{"compound": "Bi2YbCaCs2", "space_group": "P-4m2, No. 115", "method": "r2SCAN+rVV10", "Bader volume averaged over Cs sites [Å3]": 45.1, "Bader volume averaged over Ca sites [Å3]": 17.1, "Bader volume averaged over Yb sites [Å3]": 22.7, "Bader volume averaged over Bi sites [Å3]": 66.1}